When the reaction MoOF3* + H2 → MoHOF2* + HF on amorphous HfO2 with 6.7 OH per nm², carrying the product of O-H* + MoOF4 → O-MoOF3* + HF (1.19 nm² cell) is calculated with optB88-vdW//r²SCAN+rVV10 (remark: not checked against measurements; an unconfirmed saddle; one patch of a glass that a learned potential made; the precursor's own reaction is doubtful), the activation barrier (from the adsorbed state) is 1.02 eV and the transition-state energy (relative to the separated reactants) is 0.92 eV.